{"compound": "Σ5 (210)[001] symmetric tilt GB in CsCl-type NiAl with Ru on Al sites", "system": "with 1.36 solute atoms per square nanometre", "method": "r2SCAN", "minimum Ru–Al separation [angstrom]": 2.60, "minimum Ru–Ni separation [angstrom]": 2.60, "Bader partial charge on the Ru solute [e]": -1.68, "additional expansion perpendicular to the boundary plane vs. the clean boundary [angstrom]": -0.01}